Crystal	Space group	System	Theory	Remark	Result	observed
AlMgCa	Imma	-	HISS	-	density of states within about 0.2 eV of the Fermi level 0.457 states/eV per atom	-
TaPt6Al	P4/mmm	-	PET-OMat-S (machine-learned potential)	without LO-TO splitting	top optical phonon 230 cm⁻¹	-
Cs2PbF6	P-3m1	-	PBE0	-	elastic constant C33 24.43 GPa; elastic constant C44 8.00 GPa; Poisson's ratio (Hill average) 0.302; longitudinal speed of sound in a polycrystal 2.405 km/s; transverse speed of sound in a polycrystal 1.282 km/s; elastic Debye temperature 155.0 K	-
MoTi$_2$	I4/mmm	-	HSE06	-	density of states within about 0.2 eV of the Fermi level 1.101 states/eV per atom; mean Fermi velocity 3.563 10⁵ m/s	-
HfAs	R3m	-	MACE-MPA-0 (machine-learned potential)	-	volume 19.8 Å³ per atom	-
sphalerite ZnTe	-	-	PBEsol	-	calculated smallest direct gap 1.238 eV	band gap 2.26 eV (298 K)
Ti$_2$TaHfN$_4$	Cmmm	in the unit cell of HfZrTi$_2$N$_4$	HSE06	-	calculated band gap 0.00 eV	-
ordered Cd$_{0.8}$Hg$_{0.2}$Se	R3m	at 4 GPa	HSE06	without LO-TO splitting	top optical phonon 215 cm⁻¹	-
Ga$_2$In$_3$AsSb$_4$	R3m	-	PBEsol	-	shear modulus (Hill average) 23.54 GPa; Young's modulus (Hill average) 60.61 GPa; elastic constant C11 81.57 GPa; elastic constant C12 32.36 GPa; elastic constant C13 27.36 GPa; elastic constant C33 90.87 GPa	-
GaZnRhIr	F$\bar{4}$3m	+1.5% (110) biaxial strain	PBEsol	-	volume 13.6 Å³ per atom	-
Y2O2BrI	P4mm	+6.75% shear strain between [110] and [001]	r2SCAN+D3(BJ)	-	lowest optical phonon at the zone centre (negative if imaginary) 62.10 cm⁻¹	-
YScAg4	C2/m	+1% biaxial strain in the (010) plane	SevenNet-0 (machine-learned potential)	without LO-TO splitting	top optical phonon 204 cm⁻¹	-
ZrHfPb$_2$O$_6$	Imm2	-	RS-DDH+SOC	-	calculated band gap 2.94 eV	-
Zn$_2$HgCdSe$_4$	I$\bar{4}$	-	r2SCAN	-	volume 25.7 Å³ per atom	-
HfNI	P4/nmm	-	LDA+SOC	-	volume 20.6 Å³ per atom	-
CsRb2TlCl6	R3	-	HISS	without LO-TO splitting	top optical phonon 264 cm⁻¹	-
Ta2SiGe	Cmmm	-	OFR2	-	volume 16.0 Å³ per atom	-
ordered Hf$_{1.5}$Zr$_{0.5}$Pd	P4mm	-	HSE06	doubtful: it includes the strain energy of another functional's geometry	energy of formation -0.57 eV per atom	-
Hf$_2$N$_2$Se	P$\bar{3}$m1	-	HSE06	-	calculated smallest direct gap 2.831 eV	-
BaAu2InS4	I222	-	r2SCAN+SOC	doubtful: it includes the strain energy of another functional's geometry	energy of formation -0.91 eV per atom	-
MnNi$_4$Ge$_3$	Im$\bar{3}$m	-	PET-OMat-S (machine-learned potential)	not the ground state	lowest optical phonon at the zone centre (negative if imaginary) -59.99 cm⁻¹	-
AlGa$_2$Bi$_2$Sb$_5$	R3m	in the unit cell of In$_2$Ga$_2$AlSb$_5$	PBEsol	-	density of states within about 0.2 eV of the Fermi level 0.411 states/eV per atom	-
Zn$_2$CdMgO$_4$	Pmm2	-	r2SCAN-L	doubtful	hole mass (harmonic mean over directions) 0.657 m_e	-
Zr$_4$CN	Cmmm	-	PBEsol	without LO-TO splitting	top optical phonon 595 cm⁻¹	-
Cu2CdSiSeTe3	Cm	-	PBEsol	without LO-TO splitting	top optical phonon 364 cm⁻¹	-
BaLiSeH	P4/nmm	-	mBEEF	-	energy of formation -1.25 eV per atom	-
CaMoS4	I41/a	-	LDA	-	volume 22.2 Å³ per atom	-
Co$_2$Sc$_3$Mg	P4/mmm	-	PBEsol	-	elastic constant C44 48.62 GPa; largest spin moment on one atom 0.584 μB; Poisson's ratio (Hill average) 0.273; longitudinal speed of sound in a polycrystal 5.400 km/s; transverse speed of sound in a polycrystal 3.019 km/s; elastic Debye temperature 385.8 K	-
NbCu$_2$KS$_4$	Ama2	-	r2SCAN+SOC	-	energy of formation -1.02 eV per atom	-
hexagonal CdS	-	+0.5% uniaxial strain parallel to [1$\bar{1}$00]	PET-OMat-S (machine-learned potential)	-	energy relative to the unstrained cell 0.106 meV/atom; uniaxial stress, positive in tension 0.253 GPa	-
Au$_3$PdTi$_2$	P4mm	-	PBEsol	without LO-TO splitting	top optical phonon 267 cm⁻¹	-
GaAuTe$_2$	I$\bar{4}$2d	-	PBEsol	-	lowest optical phonon at the zone centre (negative if imaginary) 23.82 cm⁻¹	-